DFT results

With r2SCAN, we obtain for KMgPO4 (space group Pna2_1) a high-frequency dielectric constant ε∞ of 2.27, a lowest zone-center optical phonon frequency of -44 1/cm and an ω_max(Γ) with LO–TO splitting of 1182 1/cm.